Computed values

With ωB97X-D3(BJ), we obtain for gaseous ZrI3 (name: zirconium triiodide) a Zr-I distance (center to ligand) of 2.652 Å and a I-Zr-I angle of 120 degrees.